DFT results

| crystal | space group | theory | result |
|---|---|---|---|
| Ga2Al5N7 | R3m | PBEsol | second-order elastic constant C13 84.04 GPa; second-order elastic constant C33 424.3 GPa; second-order elastic constant C44 98.74 GPa; VRH Poisson's ratio 0.257; Vickers hardness (empirical model) 17.28 GPa; polycrystalline longitudinal elastic wave velocity vl 9.223 km/s |
| ScInN2 | P4/nmm | PBEsol | second-order elastic constant C13 130.4 GPa; second-order elastic constant C33 318.0 GPa; second-order elastic constant C44 134.5 GPa; VRH Poisson's ratio 0.240; polycrystalline longitudinal elastic wave velocity vl 7.383 km/s; vt (polycrystal) 4.317 km/s |
| TlPbI3 | R-3 | HSE06 | second-order elastic constant C13 11.03 GPa; second-order elastic constant C33 15.83 GPa; second-order elastic constant C44 4.47 GPa; VRH Poisson's ratio 0.391; polycrystalline longitudinal elastic wave velocity vl 1.759 km/s; vt (polycrystal) 0.745 km/s |
| HfPtCu2 | P4/mmm | PBEsol | second-order elastic constant C13 140.2 GPa; second-order elastic constant C33 194.1 GPa; second-order elastic constant C44 28.66 GPa; VRH Poisson's ratio 0.411; polycrystalline longitudinal elastic wave velocity vl 3.935 km/s; vt (polycrystal) 1.529 km/s |